DFT results

crystal & space group & case & method & remark & ΔE_sub [eV] \\
\hline
NbS (niobium(II) sulfide) & No. 156 & Al_Nb center, 1 in 18 & PET-OMat-S (machine-learned potential) & - & 1.33 \\
Nb3Se4 & No. 176 & Li_Nb center, 1 in 12 & DFT-HSE06 & - & 0.26 \\
Ga4SeS3 & No. 187 & Si_Ga center (site 3 of 4), 1 in 32 & rVV10 & - & 1.57 \\
Li2CuO2 & C2/m & Se substituting for O, 1 in 12 & optPBE-vdW & doubtful: it includes the strain energy of another functional's geometry & 3.66 \\
TiNi3Si8 & No. 166 & Pd_Ni center (site 2 of 2), 1 in 12 & SevenNet-0 (machine-learned potential) & - & 0.48 \\
SrCa5O6 & No. 12 & Bi_Ca center (site 1 of 3), 1 in 15 & MS1 & doubtful: it includes the strain energy of another functional's geometry & 6.10 \\
Co2Ag2Cu3 & Cm & Au substituting for Ag (next to 4 Ag, 5 Co and 3 Cu), 1 in 10 & DFT-r2SCAN & - & -0.45 \\
pyrite-type iridium(IV) oxide & - & As_O center, 1 in 16 & r²SCAN+D3(BJ)-ATM & - & 3.55 \\
GaB4P5 & No. 160 & Sn_Ga center, 1 in 4 & vdW-DF-cx & doubtful: it includes the strain energy of another functional's geometry & 2.34 \\
Ti4NiCu & P4/mmm & Co substituting for Ni, 1 in 4 & r²SCAN+rVV10 & - & 0.19 \\
Sc3AlO & Pm-3m & Ge substituting for Al, 1 in 8 & DFT-PBEsol & - & -0.44 \\
Sn4SeTe3 & Cmmm & P substituting for Se, 1 in 4 & DFT-r2SCAN & doubtful & 1.14 \\
Rb2MgMnF6 & No. 123 & Ca_Mg center, 1 in 4 & optB88-vdW & not the ground state; doubtful: it includes the strain energy of another functional's geometry & -1.04 \\
ZnIn2SnAs4 & No. 121 & Ge_As center, 1 in 16 & BEEF-vdW & doubtful: it includes the strain energy of another functional's geometry & 1.01 \\
Zr3GeN2 & No. 194 & Nb_Zr center (3-fold site), 1 in 18 & DFT-HSE06 & doubtful: it includes the strain energy of another functional's geometry & 1.00 \\
CsCl-type ruthenium monosilicide & No. 221 & Cr_Ru center, 1 in 16 & LAK & doubtful: it includes the strain energy of another functional's geometry & 1.62 \\